| formula | symmetry | method | largest lasting moment of a d shell in the paramagnet [μB] | largest instantaneous moment of a d shell [μB] | mass enhancement of the quasiparticles |
|---|---|---|---|---|---|
| tetragonal Co2HfV | P4/mmm | PBEsol+DMFT | 1.127 | 2.189 | 2.275 |